DFT results

1. slab model of the antipolar orthorhombic Pbca ZrO2 (211) surface (free-standing, 5 cation layers), indexed in a 10.1 × 5.3 × 5.1 Å basis, double-sided H2O adsorption, 4 per side per 91 Å² cell: PBEsol on r2SCAN+rVV10 geometries (remark: the same calculation in r2SCAN+rVV10 missed its lab check) surface energy γ (mean of both faces, relative to the crystal and free H2O at 0 K) 0.3 J m⁻², ΔE per adsorbed H2O with respect to the clean film (negative when adsorption is favored) -1.317 eV